Q: What does Meep, on r²SCAN with the gap of HSE06 give for MnPt2Se6 (C2/m)?
A: The polarization extinction ratio (PER) of the wire grid at 365 nm is 28.2 dB and the transmittance of the wire-grid polariser at a wavelength of 365 nm is 66 %.

Q: What does Meep, on r²SCAN give for Sc3Co2Ge3 (Cmcm)?
A: The polarization extinction ratio (PER) of the wire grid at 365 nm is 29.0 dB and the transmittance of the wire-grid polariser at a wavelength of 365 nm is 65 %.

Q: What does Meep, on r²SCAN+U give for A-site-ordered perovskite AgCu3O12V4?
A: The polarization extinction ratio (PER) of the wire grid at 365 nm is 16.5 dB and the transmittance of the wire-grid polariser at a wavelength of 365 nm is 69 %.

Task: estimate the Meep, on r²SCAN result for Cu2GeSe2Te (Imm2).
Answer: polarization extinction ratio (PER) of the wire grid at 365 nm 20.8 dB and transmittance of the wire-grid polariser at a wavelength of 365 nm 69 %

Q: What does Meep, on r²SCAN+rVV10 give for Bi2NiTi4 (I4/mcm) (gap: HSE06, wavelength: 365, period: 100, width: 30, height: 150)?
A: The polarization extinction ratio (PER) of the wire grid at 365 nm is 34.1 dB and the transmittance of the wire-grid polariser at a wavelength of 365 nm is 64 %.

Task: estimate the Meep, on r²SCAN result for PtSb2Zr6 (P-62m).
Answer: polarization extinction ratio (PER) of the wire grid at 365 nm 27.7 dB and transmittance of the wire-grid polariser at a wavelength of 365 nm 65 %

Task: estimate the Meep, on r²SCAN result for SbSc5Zn2 (I4/mcm).
Answer: polarization extinction ratio (PER) of the wire grid at 365 nm 22.9 dB and transmittance of the wire-grid polariser at a wavelength of 365 nm 65 %

Task: estimate the Meep, on r²SCAN result for FeGa4Rh5 (P4/mmm).
Answer: polarization extinction ratio (PER) of the wire grid at 365 nm 30.7 dB and transmittance of the wire-grid polariser at a wavelength of 365 nm 66 %